First-principles data

Crystal & Symmetry & Case & Method & Remark & Result \\
\hline
monoclinic ZrO2 & P21/c & La_Zr, net spin 3 μB at charge +2 and 2 μB at charge +1 & DFT-HSE06 & the same atoms are lower as another defect; such values missed their lab check & ħΩ (charge +2, +2/+1 configuration coordinate) 33 meV; Franck–Condon relaxation energy in charge state +1 after a vertical transition from charge state +2 1.27 eV; S_HR in charge state +1, from the geometry of charge state +2 30; ħΩ (charge +1, +2/+1 configuration coordinate) 37 meV; luminescence band width at 0 K for capture of an electron by the defect with charge +2 0.58 eV \\
gallium arsenide GaAs & - & V_Ga–Te_As center, net spin 1 μB at charge -1 and 0 μB at charge -2 & DD-r2SCAN & such values missed their lab check & ħΩ (charge -1, -1/-2 configuration coordinate) 11 meV; Franck–Condon relaxation energy in charge state -2 after a vertical transition from charge state -1 0.25 eV; S_HR in charge state -2, from the geometry of charge state -1 18; ħΩ (charge -2, -1/-2 configuration coordinate) 14 meV; luminescence band width at 0 K for capture of an electron by the defect with charge -1 0.16 eV \\